Simulation summary

formula & symmetry & system & theory & remark & result \\
\hline
hexagonal Pt$_{2}$SnY & No. 194 & - & DFT (PBEsol) & - & ΔE$_{f}$ -1.02 eV/atom \\
monoclinic Hf$_{2}$S$_{7}$TeZr$_{2}$ & No. 6 & Se$_{\mathrm{S}}$ center (site 3 of 7), site fraction 1/14 & HISS & - & DOS near E$_{F}$ (about ±0.4 eV) 0.038 states/eV per atom \\
AgHfMgZr & - & thin film exposing the (110) face, thickness ≈ 9 Å, Au substituted for the outermost Ag & r2SCAN meta-GGA & - & E$_{vac}$ − E$_{F}$ 3.77 eV \\
tetragonal Cl$_{5}$CoCs$_{3}$ & No. 140 & Cl$_{\mathrm{i}}^{×}$ center, supercell size: 36 atoms & r²SCAN+rVV10 & - & net magnetic moment of the simulation cell (spin only) 13 μ_B; maximum atom-resolved spin moment 2.832 μ_B \\
cubic CrGeMnV(110) & No. 216 & slab thickness = 4.1 Å & r²SCAN+rVV10 & doubtful & total magnetic moment per atom 0.97 Bohr magnetons per atom \\
tetragonal AgCa$_{2}$NRh & No. 123 & - & MACE-MPA-0 (machine-learned potential) & - & second-order elastic constant C$_{44}$ 28.65 GPa; isotropic Poisson ratio (VRH) 0.292; polycrystalline P-wave velocity 4.666 km/s; polycrystalline transverse sound velocity 2.530 km/s; Debye temperature from elastic constants 313.7 K \\
tetragonal Ba$_{5}$Ga$_{2}$In & No. 140 & - & HSE06 hybrid DFT & - & DOS near E$_{F}$ (about ±0.4 eV) 0.873 states/eV per atom \\
monoclinic Hg$_{2}$O$_{4}$Te & No. 13 & - & DFT-LDA & - & calculated band-gap energy 0.34 eV \\
monoclinic AlNi$_{6}$Te$_{2}$ & No. 8 & Al$_{\mathrm{i}}^{×}$ center, supercell size: 36 atoms & N12 & doubtful: a label or description may not fit the structure that was computed & DOS near E$_{F}$ (about ±0.4 eV) 0.659 states/eV per atom \\
Ru2Ir2CuAl3 & R-3m & (10-10) surface, 6.1 Å film & r2SCAN meta-GGA & - & DOS near E$_{F}$ (about ±0.2 eV) 0.876 states/eV per atom \\
trigonal CrO$_{6}$OsTl & No. 149 & Cr$_{\mathrm{i}}^{×}$ center, supercell size: 27 atoms & DFT (PBEsol) & - & net magnetic moment of the simulation cell (spin only) 8.938 μ_B; maximum atom-resolved spin moment 2.348 μ_B \\
tetragonal MgRh$_{5}$Ta$_{4}$ & No. 123 & v$_{\mathrm{Ta}}^{×}$ center (site 2 of 2), 40-atom cell, chemical potentials of the pure elements & TM & doubtful: it includes the strain energy of another functional's geometry & E$_{f}$ 2.35 eV \\
monoclinic S$_{7}$TeW$_{4}$ & No. 6 & - & r²SCAN+D3(BJ) & - & ΔE$_{f}$ -0.74 eV/atom \\
KUO3 & Pm-3m & Ti substituting for U, 1 in 7 & r2SCAN meta-GGA & - & energy of substitution 2.62 eV \\
cubic FeIr$_{3}$ & No. 221 & Pt$_{\mathrm{Ir}}$ center, with 8.33% platinum & DFT (PBEsol) & - & unit cell dimension a 3.784 Å; mean dopant-site bond length (CN = 12) 2.693 Å; per-atom volume change ΔV/V$_{0}$ 3.040 % \\
monoclinic Ag$_{2}$Al & No. 10 & Li$_{\mathrm{Ag}}$ center (next to 10 Ag and 2 Al), site fraction 1/16 & HSE06 hybrid DFT & - & energy of substitution -0.60 eV \\